Calculated properties

At the r²SCAN+rVV10 level, AlLa5Se4 in I4/m shows an absorptive part ε2 of the interband dielectric function averaged from 800 to 2500 nm of 18. According to r²SCAN+rVV10, C26H22CuN4O10 in P-1 has a shear modulus of elasticity of 5.6 GPa, a Young's modulus of 14.8 GPa, a Poisson's ratio of 0.32, a density of 1.68 g/cm^3, a hydrostatic bulk modulus of 12.0 GPa and a Ranganathan–Ostoja-Starzewski anisotropy index of 4.2. At the r2SCAN level, La5N6Ta in C2/m shows an elastic stiffness C44 of 75.6 GPa, an elastic stiffness C55 of 81.0 GPa, an elastic stiffness C66 of 67.9 GPa, an elastic stiffness C15 of 6.7 GPa, an elastic stiffness C25 of -7.3 GPa and an elastic stiffness C35 of 0.6 GPa. According to r2SCAN, Ga2In in P63/mmc has a main component Vzz of the EFG tensor at In of -5.50 ×10²¹ V/m², an indium electric field gradient (EFG) asymmetry parameter of 0.00, an In NQCC (absolute value) of 103 MHz and a maximum indium nuclear quadrupole resonance (NQR) frequency of 17.1 MHz. At the r²SCAN+rVV10 level, C12H24MnN10O8 in P-1 shows a magnetisation μ0M of 0.12 T. At the r²SCAN+U level, MgNiO2 in R-3m shows a mean net atomic charge of Mg from Bader analysis of 1.75 e, a mean net atomic charge of Ni from Bader analysis of 1.28 e and a mean net atomic charge of O from Bader analysis of -1.51 e. At the r2SCAN level, CrSe3Sn in R-3 shows a magnetisation μ0M of 0.24 T and a spin polarization at the Fermi level of 29 %. At the r²SCAN+rVV10 level, Cs2I6Po in Fm-3m shows a shear modulus of elasticity of 7.2 GPa, a Young's modulus of 18.4 GPa, a Poisson's ratio of 0.27, a density of 5.02 g/cm^3, a hydrostatic bulk modulus of 13.6 GPa and a Ranganathan–Ostoja-Starzewski anisotropy index of 0.50. According to HSE06, CdIO6Sc in P-31c has a theoretical direct band gap of 3.95 eV, a bandgap calculated with spin–orbit coupling (SOC) of 3.66 eV and a theoretical lowest direct energy gap with spin–orbit effects of 3.95 eV. At the r²SCAN+U shifted to the HSE06 gap level, As2Co3O8 in P21/c shows a n (λ = 589 nm, E at 36° to c) of 1.89, a refractive index at 589 nm for light polarized along b of 1.91 and a n(589 nm) at 37° from the a axis of 1.92. At the r2SCAN level, CaPdYZn in Amm2 shows a N(EF) of 0.65 per eV per atom. At the r²SCAN+U level, O3ScV in R-3 shows an average volume of scandium atoms by Bader partitioning of 8.5 Å^3, an average volume of vanadium atoms by Bader partitioning of 8.1 Å^3 and an average volume of oxygen atoms by Bader partitioning of 12.7 Å^3.